DFT results

MnAu2 (Pnma) by r²SCAN -> occupation n_3d per Mn atom 5.4, centre of gravity of the occupied Mn 3d states with respect to the Fermi energy -3.67 eV, occupation n_5d per Au atom 9.7, centre of gravity of the occupied Au 5d states with respect to the Fermi energy -4.92 eV
Ca2PdAu6 (P-3m1) by r²SCAN -> mean atomic volume 20.3 Å3/atom
Sn5BiSb4 (I4/mmm), 119Sn Mössbauer parameters by r²SCAN+rVV10 -> average isomer shift relative to CaSnO3 or SnO2 2.53 mm/s
Y2MgGa (P4/mmm) by r²SCAN -> free-carrier plasma frequency 2.95 eV, Fermi-surface rms average of v_F 4.12 ×10⁵ m/s, bulk resistivity × electron mean free path 24.9 ×10⁻¹⁶ Ω m², lowest free-carrier plasma energy 2.94 eV, maximum plasma frequency 2.96 eV, resistivity scaling figure of merit ρλ for the best axis 24.4 ×10⁻¹⁶ Ω m²
Sc6Rh5Al (Immm) by r²SCAN -> partial DOS of Sc 3d states at E_F per eV and Sc atom 0.27, partial DOS of Rh 4d states at E_F per eV and Rh atom 0.32, partial DOS of Al 3p states at E_F per eV and Al atom 0.39
C36H36N2Si2 (P-1) by r²SCAN+rVV10 -> conduction-band density-of-states effective mass 5.2 m₀, effective density of states for electrons at room temperature 3e+20 cm⁻³, splitting between the lowest and second-lowest conduction bands 1.26 eV, m_dh* 14 m₀, N_V (300 K) 1.3e+21 cm⁻³, energy separation ΔE to the next valence band 0.30 eV
Mn3O4F2 (P-1) by r²SCAN+U -> saturation magnetization 1.38 T, spin polarization P at the Fermi energy 100 %
Bi2FeF11 (Ibam) by r²SCAN+U -> nearest-neighbour bond length d(Fe–F) 1.88 angstrom, nearest-neighbour bond length d(Bi–F) 2.07 angstrom
Ca2RuIrGe2 (Ibam) by r²SCAN -> R at λ = 450 nm 37 %, R at λ = 550 nm 45 %, R at λ = 633 nm 51 %, R at λ = 650 nm 51 %
BaCr10S16 (P-1) by r²SCAN -> energy above the hull (EAH) 0.0 meV per atom, cohesive energy E_c 4.30 eV per atom, density ρ 3.79 g/cm³
Rh5Pt4 (I4/mmm) by r²SCAN -> real part of the relative permittivity at 633 nm -32, optical dielectric constant (imaginary part, 633 nm) 27
PrCr2Si2C (P4/mmm) by r²SCAN -> μ_net without 4f moments 0.00 μB per formula unit